Simulation summary

Compound; Space group; Method; Result
LaMg3Ag4; No. 166; r2SCAN; "absorption of a small sphere in water (400 to 700 nm) 21 μm²/μm³; absorption of a small sphere in water (700 to 1350 nm) 4.1 μm²/μm³"
Y4MgGa3; No. 123; r2SCAN; "field gradient Vzz (Y) -0.58 ×10²¹ V/m²; field gradient's asymmetry (Y) 0.29; field gradient Vzz (Mg) 0.36 ×10²¹ V/m²; field gradient's asymmetry (Mg) 0.00; quadrupole coupling size (Mg) 1.76 MHz; highest NQR line (Mg) 0.527 MHz"
CsAgMn2I8; R-3; r²SCAN+U+rVV10; calculated band gap with spin-orbit coupling 0.00 eV
YPd; Pnma; r2SCAN; calculated band gap 0.00 eV
Li2AgPuCl8; No. 2; r²SCAN+rVV10 shifted to the HSE06 gap; "calculated onset above band gap 0.09 eV; onset of direct absorption at 10 per μm 1.58 eV; direct absorption at 589 nm 2.9 per μm; efficiency of an ideal solar cell 0.5 μm thick by direct absorption 26.5 %"
NbTcS4; No. 6; r²SCAN+rVV10 shifted to the HSE06 gap; "refractive index at 589 nm (perpendicular to the ab plane) 3.23; refractive index at 589 nm (along a) 5.17; refractive index at 589 nm (along b) 5.97"
Y2Sc2Rh; No. 15; r2SCAN; "mean spins with what they induce (Y) 0.35 μB; mean spins with what they induce (Sc) 0.13 μB"
Ca2GeS4; No. 70; r²SCAN+rVV10; calculated least direct gap 2.44 eV
CaMn2O4; Pbcm; r²SCAN+U; "field gradient Vzz (Ca) 2.17 ×10²¹ V/m²; field gradient's asymmetry (Ca) 0.46; quadrupole coupling size (Ca) 2.14 MHz; highest NQR line (Ca) 0.449 MHz; field gradient Vzz (Mn) 4.16 ×10²¹ V/m²; field gradient's asymmetry (Mn) 0.69"
Y2AgAl; No. 51; r2SCAN; "plasma frequency 3.13 eV; rms Fermi velocity 4.08 ×10⁵ m/s; resistivity times mean free path 21.8 ×10⁻¹⁶ Ω m²; lowest plasma frequency 2.98 eV; highest plasma frequency 3.36 eV; resistivity times mean free path along best axis 20.7 ×10⁻¹⁶ Ω m²"
BaNiGa3; I4mm; r2SCAN; "reflectance (450 nm) 48 %; reflectance (550 nm) 52 %; reflectance (633 nm) 59 %; reflectance (650 nm) 61 %"
PdIrTe6; R-3; r²SCAN+rVV10; "electrons per atom (filled shells, Te 5p) 4.0; band centre from the Fermi level (filled shells, Te 5p) -3.52 eV"
PdRhTe; No. 62; r2SCAN; "elastic constant (C11) 207 GPa; elastic constant (C12) 92.2 GPa; elastic constant (C13) 122 GPa; elastic constant (C22) 171 GPa; elastic constant (C23) 143 GPa; elastic constant (C33) 209 GPa"
Ti3PdPt2Zn2Al; Amm2; r2SCAN; "electrons per atom (filled shells, Ti 3d) 3.0; band centre from the Fermi level (filled shells, Ti 3d) -1.96 eV; electrons per atom (filled shells, Pd 4d) 9.3; band centre from the Fermi level (filled shells, Pd 4d) -3.97 eV; electrons per atom (filled shells, Pt 5d) 8.9; band centre from the Fermi level (filled shells, Pt 5d) -4.26 eV"
LaPd2SnBi; No. 129; r2SCAN; "plasma frequency 4.56 eV; rms Fermi velocity 6.95 ×10⁵ m/s; resistivity times mean free path 16.9 ×10⁻¹⁶ Ω m²; lowest plasma frequency 3.88 eV; highest plasma frequency 4.87 eV; resistivity times mean free path along best axis 14.5 ×10⁻¹⁶ Ω m²"
AgMnF4; P21/c; r²SCAN + SOC; "orbital moments (spins along b, Ag) 0.003 μB; orbital moments (spins along b, Mn) -0.019 μB; orbital moments (spins along [0.18 0 1], Ag) 0.005 μB; orbital moments (spins along [0.18 0 1], Mn) -0.014 μB"
C4H10N2S; No. 14; r2SCAN; r2SCAN gap without the coupling 4.15 eV
Ra2Nb2O7; No. 36; r2SCAN; "energy above hull 14 meV/atom; cohesive energy 6.34 eV/atom; density 7.06 g/cm³; formation energy with spin-orbit coupling -3.098 eV/atom"
Dion–Jacobson RbLaTa2O7; -; r2SCAN; "gap slope with pressure 10.1 meV/GPa; calculated gap slope with log volume -0.83 eV; hydrostatic bulk modulus 81.7 GPa"
Na3LaY2Se6; C2/m; r²SCAN+rVV10 shifted to the HSE06 gap; "refractive index at 589 nm (perpendicular to the ab plane) 2.39; refractive index at 589 nm (along b) 2.55; refractive index at 589 nm (along a) 2.55"
Y3HfRu4; R-3m; r2SCAN; "mean Bader charge (Y) 1.51 e; mean Bader charge (Hf) 1.48 e; mean Bader charge (Ru) -1.50 e"
RhIrPd2; R3m; r2SCAN; "reflectance (450 nm) 69 %; reflectance (550 nm) 73 %; reflectance (633 nm) 75 %; reflectance (650 nm) 75 %"
LaAg(SO4)2; P-1; r2SCAN; "hole mass (at 5° from a) 9.8 m_e; hole mass (at 2° from the normal to the ac plane) 33 m_e; hole mass (at 6° from the normal to the ab plane) 46 m_e"
Ag3P11; No. 8; r2SCAN; "mean Bader basin volume (Ag) 21.9 Å³; mean Bader basin volume (P) 20.1 Å³"